First-principles data

1. NaIr2Si2 (I4/mmm): DFT (r2SCAN) crystal density 9.47 g cm⁻³, energy relative to competing phases -43 meV atom⁻¹, cohesive energy E_c 5.60 eV atom⁻¹, DOS at the Fermi level 0.45 per eV per atom
2. ZrSnF6 (P2/c): r2SCAN+rVV10 crystal density 5.01 g cm⁻³, energy relative to competing phases -7 meV atom⁻¹, cohesive energy E_c 5.29 eV atom⁻¹; vs observed: ZrSnF6 (phase not stated): density = 4.21 g/cm³ (298 K)